According to r²SCAN, AgSn$_2$Sb in R$\bar{3}$m (-1% biaxial strain parallel to (0001)) has a DOS within ~0.2 eV of E$_F$ of 0.385 states/eV per atom, a mean Fermi velocity ⟨v$_F$⟩ of 10.28 10⁵ m/s, an energy relative to the unstrained structure of 0.828 meV/atom and an average in-plane stress (σ$_{xx}$ + σ$_{yy}$)/2 (tensile > 0) of -0.467 GPa. According to WC, Y$_2$NiAl$_4$Ge$_2$ in I4/mmm (-3.6% biaxial strain parallel to (110)) has a DOS within ~0.2 eV of E$_F$ of 0.349 states/eV per atom. According to rev-vdW-DF2, TiZr$_2$Se$_3$Te$_2$S in Cm has a DOS within ~0.2 eV of E$_F$ of 0.287 states/eV per atom. According to rMGGAC, Ga$_2$B$_2$N$_3$Sb in P3m1 has a DOS within ~0.2 eV of E$_F$ of 0.156 states/eV per atom. According to BEEF-vdW, BaScCoO6 in P312 (on the lattice of BaScIrO6) has a DOS within ~0.2 eV of E$_F$ of 0.689 states/eV per atom, a spin polarization near the Fermi level of -99.99 % and a maximum local spin moment of 1.437 Bohr magnetons. According to r²SCAN, Co2Cu3Pt3 in Pm has a DOS within ~0.2 eV of E$_F$ of 0.580 states/eV per atom, a spin polarization near the Fermi level of -41.01 % and a maximum local spin moment of 2.199 Bohr magnetons. At the rVV10 level, U$_2$NBiS$_2$ in P$\bar{4}$m2 shows a DOS within ~0.2 eV of E$_F$ of 1.547 states/eV per atom, a spin polarization near the Fermi level of 77.82 % and a maximum local spin moment of 2.211 Bohr magnetons. According to HSE06, LaAu$_6$Si$_2$ in P4/mmm (+0.8% biaxial strain parallel to (001)) has a DOS within ~0.2 eV of E$_F$ of 0.330 states/eV per atom, an energy relative to the unstrained structure of 0.371 meV/atom and an average in-plane stress (σ$_{xx}$ + σ$_{yy}$)/2 (tensile > 0) of 0.333 GPa.